First-principles data

formula; system; theory; remark; isotropic C-13 HFC of the atom with the most spin, q = +1 [MHz]
interstitial C near the interface of SiO2 on 4H-SiC(11-20); 0.9 Å into the amorphous SiO2 from interface 1, bonded to 1 C + 2 Si at charge +2, bonded to 1 C + 2 Si at charge -2; HSE; "one site in one model; this method missed its lab check"; 19.3